Computed values

1. O3Ru2 [C2/c]: GFN1-xTB (tight binding) bulk modulus 155 GPa
2. Cd2MgO6Zn3 [P31m]: SevenNet-0 (machine-learned potential) bulk modulus 114 GPa
3. Sr [Im-3m]: DFT (PBE) bulk modulus 12 GPa; vs observed: Sr (Fm-3m): bulk modulus = 11.6 GPa (300 K)
4. MoO9W2 [Cmmm]: PET-OMAD-S (machine-learned potential) bulk modulus 173 GPa
5. CdO2Zn [P-4m2]: SevenNet-l3i5 (machine-learned potential) bulk modulus 114 GPa
6. CGe3Si6 [Cm]: SevenNet-0 (machine-learned potential) bulk modulus 77 GPa
7. Bi2Sb2Se3Te3 [Cm]: SevenNet-l3i5+D3(BJ) (machine-learned potential) bulk modulus 38 GPa
8. beta-Cl2Mg: PBEsol+D3(BJ) bulk modulus 26 GPa